[r2SCAN] tetragonal NaLa(O2)2 [I-42d, no. 122]: formation energy = -1.89 eV/atom
[PBE] cubic FePBr8 [F-43m, no. 216]: formation energy = -0.37 eV/atom